Calculated properties

adsorbate-free Ru(0001), surface Ru atom (bonded to 9 Ru, and to C and Ru of the adsorbate; 0.1 Å above the adsorbate-free surface's top heavy atom) beside intact adsorbed RuCp2, coverage 0.99 per nm² by r2SCAN ΔSCF on r2SCAN+rVV10 geometries (remark: its lab check passed, but had no case like this; partly dissociated, with a bond stretched by over 18%) => binding energy of the Ru 3d5/2 photoemission line (zero at the Fermi level, calibrated using one measured line) 279.84 eV, Ru 3d5/2 binding energy shift relative to the substrate peak -0.16 eV, Ru 3d5/2 XPS shift due to initial-state effects, measured from the substrate's own peak -0.13 eV, screening component of the substrate-referenced ruthenium 3d5/2 binding-energy shift -0.03 eV